Formula; Space group; Case; Method; Remark; Result
Si0.5Ge0.5(100)-(2×1) with one Cl per dimer atom; -; "etch step Cl2(g) → Cl (held as an anion, near the surface but with no covalent bond to it) + Cl (on its neighbour Si and a further Ge), with the surface's Si-Ge parted (the first reaction of Cl2 near the Si-Si back bond of (*Ge)(*Si)SiCl2; once the site has reacted with 1 Cl2), 1.22 nm² surface cell"; RPBE//r²SCAN+rVV10; "not checked against measurements; includes the strain of a crowded layer; one random arrangement of the alloy"; "adsorption energy E_ads prior to reaction, with negative values for exothermic adsorption 0.14 eV; energy change from the separated reactants to the product 1.22 eV"
clean Pt(111); -; one impact of a neutral 4 eV Xe atom, 45° off normal, 0 K slab, initial line of flight 0.89 and 1.11 Å from two Pt atoms of the top layer, depth z positive into the slab from the outermost host atom; r²SCAN molecular dynamics; one trajectory, not a mean; ΔE_pot(t = 400.4 fs) 0.77 eV
Al; Fm-3m, #225; S at a vacancy trap site, S coordinated by 9 Al; DFT (r2SCAN); -; "S Bader charge -1.77 e; V_Bader(S) 22.9 Å³"
m-O2Zr; -; point defect Bi_Zr, 0 charge state, S = 1/2, symmetry close to C1; r²SCAN on HSE06 geometries; this charge is never the stable one; "total spin-up minus spin-down population of the Bi atoms 0.22 electrons; total spin-up minus spin-down population of the O atoms 0.76 electrons; total spin-up minus spin-down population of the Zr atoms 0.02 electrons"
amorphous In2O3; -; "O atom (bonded to 4 In; 2.88 Å from the defect) at interstitial H (charge +1; as a hydroxyl; nearest metals In at 2.5 Å, In at 2.6 Å, In at 2.7 Å, In at 2.8 Å and In at 3.0 Å)"; DFT (r2SCAN); "such values missed their lab check; a learned potential made the glass"; "¹⁷O quadrupolar coupling constant C_Q -1.59 MHz; quadrupolar asymmetry 0.89"
amorphous Ga-Zn oxide (Ga:Zn = 1:1); -; "Ga atom (bonded to 4 O; 3.58 Å from the defect) at an O vacancy (charge 0; the missing O was bonded to 2 Ga and 1 Zn; nearest metals Ga at 1.5 Å, Ga at 1.6 Å, Zn at 2.3 Å, Zn at 3.3 Å and Ga at 3.6 Å)"; HSE06 on r²SCAN geometries; "such values missed their lab check; a learned potential made the glass"; NQCC C_Q for Ga-71 11.5 MHz
bilayer of a-Al2O3 on top of a-InGaZnO4; -; "Zn atom (bonded to 4 O at 1.94 to 2.04 Å; 3.0 Å from the defect's centre; 6.7 Å into the amorphous InGaZnO4 from the other interface) at an O vacancy with added 2 H (charge +4; 6.3 Å into the amorphous InGaZnO4 from the interface) in a stack"; r²SCAN ΔSCF on HSE06 geometries; "atoms' shifts narrowly missed their lab check; one small model of the interface; includes a wider rearrangement of the stack; an unsure alignment; the passivant doesn't stay bonded at the defect"; EB − ⟨EB⟩ for Zn 2p (average taken inside the amorphous InGaZnO4 without the defect) 1.14 eV
HfZrO4; Pc; Al on Zr's site next to Ta on Hf's site, polar orthorhombic phase, Hf and Zr in alternate (001) planes, charge -1, spin 1/2, about C1 symmetry, nucleus: Ta with 7 O at 2.01 to 2.29 Å, part of the defect and with the most spin; PBEsol on HSE06 geometries; "transition-metal guests' couplings missed their lab check; much of the isotropic part may be the PAW potential's error; the PAW potential made test molecules' isotropic parts too large; the orbital term is left out, and may be large; the isotropic part lacks core polarization"; isotropic hyperfine interaction parameter for tantalum-181 -264 MHz
cubic AsB; -; Si_B–C_As, charge 0, C3v symmetry, local vibrational mode: the 5th highest of 9, in a phonon gap; DFT (r2SCAN); its lab check passed, but had no case like this; "¹²C→¹³C isotope shift of the harmonic frequency for the defect's C atom -1.6 cm-1; harmonic vibrational frequency shift on substituting ³⁰Si for the defect's ²⁸Si -2.0 cm-1"
amorphous Ga-Zn oxide (Ga:Zn = 5:1); -; "O atom (bonded to 3 Ga; 3.12 Å from the defect) at an O vacancy (charge 0; the missing O was bonded to 3 Ga and 1 Zn; nearest metals Ga at 1.4 Å, Ga at 1.8 Å, Zn at 2.6 Å, Ga at 2.8 Å and Ga at 3.5 Å)"; LAK on r²SCAN geometries; "such values missed their lab check; a learned potential made the glass; includes a lasting rearrangement of the glass"; ¹⁷O quadrupolar coupling constant C_Q 4.63 MHz
cubic O3Sc2; Ia-3, #206; V_O–Al_Sc, most favourable atomic arrangement for each defect charge; hybrid DFT (HSE06); "the supercell may bias an open shell's anisotropy; not checked against measurements"; "ΔEf (q = +1, EF = E_VBM) at a hydrostatic volume change ΔV/V0 = -1.5% -126 meV; ΔEf (q = +1, EF = E_VBM) at a hydrostatic volume change ΔV/V0 = +1.5% 114 meV; strain-induced change in formation energy of the defect in charge state +1 with the Fermi level at the valence band maximum, most favourable orientation, (001) biaxial strain of -2% -182 meV; strain-induced change in formation energy of the defect in charge state +1 with the Fermi level at the valence band maximum, most favourable orientation, (001) biaxial strain of +2% 190 meV; strain-induced shift in formation energy for the lowest-energy defect orientation, uniaxial stress along [110], -1% strain, q = +1, EF = E_VBM -53 meV; strain-induced shift in formation energy for the lowest-energy defect orientation, uniaxial stress along [110], +1% strain, q = +1, EF = E_VBM 31 meV"
elementary step SiH3CH3* → SiH2CH3* + H* on the Si-precovered (7.6 per nm²) Si-terminated IrSi(011) surface, axes b < a < c; -; surface cell area 1.57 nm²; harmonic transition-state theory on RPBE//rev-vdW-DF2; the reactant is unbound in this method, so this means little; "log10 of the forward rate constant in s⁻¹ at 200 °C 8.2; log10 of the forward rate constant in s⁻¹ at 300 °C 8.7; log10 of the forward rate constant in s⁻¹ at 400 °C 9.1"
orthorhombic Sb2Se3; -; point defect P_i; r²SCAN+rVV10; -; "phosphorus Bader net charge at a total defect charge of +3 0.23 e; phosphorus Bader net charge at a total defect charge of -1 -0.38 e"
CH3OH* → CH3* + OH* on Al-terminated Ni2Al3(10-11); -; -; rev-vdW-DF2; not checked against measurements; energy change of the surface reaction, each species adsorbed on its own -2.25 eV
cubic Y2O3; Ia-3; Ni on Y's site, on the Y site with 6 O neighbours at a mean 2.28 Å, net spin 1 μB at charge -2 and 0 μB at charge -3, in a metastable form at charge -2; DFT (r2SCAN); "it has rearranged away from the named sites; the host also self-traps holes; such values missed their lab check"; luminescence band width at 0 K for capture of a hole by the defect with charge -3 0.47 eV
surface reaction Si3H8* → SiH3SiH2SiH2* + H* on silicon-terminated NiSi2(111) precovered with 5.2 CH2CHCH2/nm²; -; surface cell area 1.15 nm²; RPBE//rev-vdW-DF2; "not checked against measurements; the surface itself rearranges; the layer has a lower arrangement that the search missed; the search may have missed a lower arrangement of the layer"; energy change of the surface reaction, each species adsorbed on its own 0.57 eV
CH3 adsorbed on Si-terminated MnP-type RhSi(011) (axes b < a < c) precovered with 8.8 CH3 per nm²; -; surface cell area 1.58 nm²; rev-vdW-DF2; "the layer rearranges into a lower form than its reference; the search may have missed a lower arrangement of the layer"; "minimum adsorbate–surface C–Rh distance 2.17 Å; longest C-H bond length in the adsorbate 1.12 Å"
β2 phase of the otherwise clean GaAs(001)-(2×4) surface; -; "reaction C(CH3)3* → H* + CH2C(CH3)2(g) (β-hydride elimination; the group's β H atom goes to the As atom that bore the alkyl) at the two atoms of one dimer (As-C(CH3)3 and bare As), outermost-layer dimer, 2.55 nm² slab cell"; r²SCAN+rVV10; "not checked against measurements; a higher saddle may lie on the way; a lower path may exist; other bonds change too; the saddle covers only part of the step; the surface rearranged as it relaxed"; "forward activation energy 1.78 eV; reverse activation barrier measured from the adsorbed final state 0.56 eV"
a-Na2Si2O5; -; reaction Si-O + HF → Si-F + H-O of one molecule with one Si-O bond, one 1.64 Å bond taken as typical, in a 130° Si–O–Si linkage with 4 O on the attacked Si and 2 Si on the leaving-group O, reactant state with the molecule nearby; r²SCAN+rVV10; "a learned potential made the glass; other bonds change too"; "internuclear distance r between the attacked silicon and the leaving oxygen 1.64 Å; Si–F distance (attacked atom to the molecule's F) 2.84 Å; separation between the incoming molecule's F and the transferred H 1.16 Å; distance between the leaving O and the transferred H 3.40 Å"
monoclinic HfO2; -; Zr_Hf–Sc_Hf, charge +1, spin 1, about C1 symmetry, nucleus: Sc with 7 O at 2.11 to 2.21 Å, part of the defect, 2.16 Å from the atom with the most spin; DD-PBE0 on HSE06 geometries; transition-metal guests' couplings missed their lab check; "⁴⁵Sc isotropic hfc constant -11.7 MHz; anisotropic hyperfine constant b of ⁴⁵Sc (A∥ = a + 2b) 0.48 MHz"
ZnO; P63mc; wurtzite structure, under a constant hydrostatic pressure of 4 GPa; RPBE; -; "length of lattice vector a 3.285 Å; cell length c 5.297 Å"
Hf on Zr's site in amorphous Ni50Zr50; -; mean over sites; PBEsol on r²SCAN geometries; "the same calculation in r2SCAN missed its lab check; a learned potential made the glass; only 2 sites gave a value; sites were chosen for an easy hop of the host's atom"; vacancy-assisted diffusion activation energy measured from the Zr self-diffusion value (difference of migration barriers, less the binding to the vacancy) 0.09 eV
SZn; F-43m, #216; substitutional Sc on the Zn site at the (111) intrinsic stacking fault, charge state +1; DFT (r2SCAN); not checked against measurements; dopant segregation energy at the site closest to the fault plane, taken from the side of the polar fault with the lower dopant energy, negative values meaning segregation is favored -0.051 eV
amorphous In-Ga-Zn oxide (In:Ga:Zn = 2:3:1); -; Zn atom (bonded to 5 O at 1.99 to 2.23 Å), defect-free, quenched sample 7; DFT (r2SCAN); "such values missed their lab check; a learned potential made the glass"; "nuclear quadrupole coupling constant C_Q of ⁶⁷Zn 11.0 MHz; quadrupolar asymmetry 0.76"
gas-phase addition Mo((CH3)3CN)2(N(CH3)2)2 + BH3 → MoH(BH2NC(CH3)3)((CH3)3CN)(N(CH3)2)2; -; -; transition-state theory with Eckart tunneling on PW6B95-D3(BJ)//ωB97X-D3(BJ); "not checked against measurements; in ωB97M-V at 300 °C it's limited by collisions, so only an upper bound; overstated, as the saddle lies below the reactants; may be far slower at low pressure; the pair may be trapped as a complex"; "log10 of the bimolecular rate constant in cm³/(molecule·s) at 100 °C (high-pressure limit) -9.2; log10 of the bimolecular rate constant in cm³/(molecule·s) at 200 °C (high-pressure limit) -9.2; log10 of the bimolecular rate constant in cm³/(molecule·s) at 300 °C (high-pressure limit) -9.2; log10 of the bimolecular rate constant in cm³/(molecule·s) at 400 °C (high-pressure limit) -9.5"
the reaction Al(CH3CH(CH2)CH3)2(acac)* → Al(CH3CH(CH2)CH3)(acac)* + CH3CH(CH2)CH3* on Al/Cu-terminated θ-CuAl2(101); -; acac: acetylacetonate; rev-vdW-DF2; this method puts whole depositions too far uphill; energy change of the surface reaction, each species adsorbed on its own -0.73 eV
a-LaAlO3; -; reaction Al-O + H2O → Al-OH + H-O of one molecule with one Al-O bond, for one 1.75 Å bond taken as typical, with O (coordinated to 2 Al and 2 La, at 85°, 121° and 126° to the bond) displaced from the attacked Al (4-fold coordinated by O); r²SCAN+rVV10; "this method missed its lab check on reaction energies; a learned potential made the glass; other bonds change too; the search is unsure in glasses with a metal"; product-state energy with the free molecule plus empty glass as the zero of energy (negative = more stable) 0.17 eV
bare Si(001)-2×1; -; band of the Si-H stretch of SiH bonded to C and two Cl (one mode per cell) at the reacting site after the step SiH2Cl2(g) → SiHCl2* + H* (at the two atoms of one dimer (bare Si and bare C)), cell area 2.4 nm²; r²SCAN+rVV10; "not checked against measurements; the product may have lower forms"; integrated IR absorption intensity per cell, polarised along the surface normal 0.7 km/mol
Ni2Si; Pnma; free-standing 1.23 nm thick (100) film, 30 atomic layers, both faces Ni-terminated and cut 0.63 Å above the next Ni layer, 300 K, current along [010]; PBEsol on rescaled r²SCAN geometries; not checked against measurements; "width-normalized ballistic conductance at ΔEF = -0.2 eV 10.6 G₀/nm; width-normalized ballistic conductance at ΔEF = -0.1 eV 9.70 G₀/nm; width-normalized ballistic conductance at ΔEF = +0.1 eV 7.00 G₀/nm; width-normalized ballistic conductance at ΔEF = +0.2 eV 6.18 G₀/nm"
a-In-Zn-O (cation ratio In:Zn = 1:1); -; "Zn atom (neighbours O at 1.94, 2.03 and 2.03 Å; H at 1.68 Å; nearest metal In at 2.94 Å; 1.68 Å from the defect) at an O vacancy holding one H (charge 0; as H on metal; the missing O was bonded to 2 In and 1 Zn; nearest metals Zn at 1.9 Å, In at 2.1 Å, In at 2.9 Å, In at 3.2 Å and In at 3.4 Å)"; LAK on r²SCAN geometries; "not checked against measurements; a learned potential made the glass; it may ionize in a larger cell; the isotropic part lacks core polarization; this form is never the stable one in HSE06"; "Fermi contact term a_iso for ⁶⁷Zn 19.7 MHz; ⁶⁷Zn HFC tensor principal value of least magnitude 18.1 MHz; principal ⁶⁷Zn HFCC (middle in magnitude) 18.5 MHz; principal ⁶⁷Zn hyperfine coupling constant of largest magnitude 22.4 MHz"
gaseous LaCl2(OSiMe3)⁻; -; doublet, anion of: dichloro(trimethylsiloxo)lanthanum; ωB97X-D3(BJ); -; vibrational zero-point energy 3.169 eV
layered hexagonal (held flat) AlN with Mg on 25% of the cation sites and Sn on 25% of the cation sites; -; stress-free, one quasi-random Al24Mg12Sn12N48 cell; r²SCAN+rVV10; -; "effective coordination number (ECN) of N 4.3; average bond distance of N to its bonded neighbors 2.026 Å"